Computed values

GaAs containing 10^19.15 Zn atoms/cm³, grown at 800 °C and anion richness 0.7 (0 = anion-poor, 1 = anion-rich) by VASP (PBEsol with hybrid band edges) (remark: in holes, at the solubility limit) -> base-10 logarithm of the doping limit per cm³ 20.08
4H-SiC, doped with 10^18.1 cm⁻³ Al and 10^19.8 cm⁻³ Ge, grown at 1750 °C with anion share 1 by VASP (PBEsol with hybrid band edges) (remark: in holes, at the solubility limit) -> base-10 logarithm of the doping limit per cm³ 17.39
4H-SiC with gallium doping of 10^20 cm⁻³ for a growth temperature of 1400 °C and an anion share of 1 by VASP (PBEsol) (remark: in holes, at the solubility limit) -> base-10 logarithm of the doping limit per cm³ 17.89
SnS–SnSe alloy (10% SnSe) doped with Li to 10^19.42 cm⁻³, grown at 200 °C, anion share 1 and a hydrogen partial pressure of 10^−1.5 bar, with a post-growth anneal at 200 °C by HSE (33% exact exchange) defect energies in mass action (remark: hydrogen from H2 or its compound with the anion, whichever gives it the lower chemical potential; in holes, at the solubility limit) -> base-10 logarithm of the doping limit per cm³ 18.63